Computed values

Formula, Case, Method, Remark, Result
"bare, unpassivated (110) RuAl", "Ru atom (in C10H9Ru; bonded to 8 C, and to 2 Al and 2 Ru of the surface) of reacted RuCp2 (split into C10H9Ru (on Al and Ru) and H (on Ru)), coverage 1.00 per nm²", PBEsol ΔSCF on r²SCAN+rVV10 geometries, "its lab check passed, but had no case like this; its calibration, in a metal, may not carry over; other products may be lower; less sure for a transition metal in a compound", "Ru 3d5/2 binding energy (referenced to the Fermi level, calibrated to one measured line) 280.00 eV"
"H-covered Ru(0001) (θ = 1 ML, fcc sites)", "F atom (in C4HF6; bonded to C; F-C 1.34 Å; one of 4 alike) of reacted hexafluorobutadiene (turned into C4HF6 (with H from the slab, on Ru)), coverage 0.99 per nm²", RPBE ΔSCF on r²SCAN+rVV10 geometries, not checked against measurements; other products may be lower, "F 1s BE shift (adsorbate-free surface's work function added, ref. C-bound F in C4F6 gas, 1.31 Å from its non-H neighbor) -2.78 eV"